InGaTeO6(110) surface in P42nm was studied in DFT-r2SCAN, where its valence band maximum below the vacuum level equals 7.19 eV.
CaGa2N2(10-14) surface in R-3m was studied in DFT-r2SCAN, where its valence band maximum below the vacuum level equals 3.29 eV.
Within r²SCAN+U, LaFeGe2O7(100) surface in P21/c is found to have a valence band maximum below the vacuum level of 7.15 eV.
Experiment gives CdSe (phase not stated) an ionisation energy of 6.62 eV (photothreshold). Within DFT-r2SCAN, CdSe(100) surface in P42/mnm is found to have a valence band maximum below the vacuum level of 6.06 eV.
In2TiS5(131) surface in C2/m was studied in r²SCAN+rVV10, where its valence band maximum below the vacuum level equals 6.58 eV.
Within r²SCAN+rVV10, RbSbS2(001) surface in C2/c is found to have a valence band maximum below the vacuum level of 4.82 eV.
The (11-1) surface of GaSbO4 in P21/c was studied in DFT-r2SCAN, where its valence band maximum below the vacuum level equals 8.11 eV.
Ba3MgGeN4(001) surface in Pnna was studied in DFT-r2SCAN, where its valence band maximum below the vacuum level equals 2.06 eV.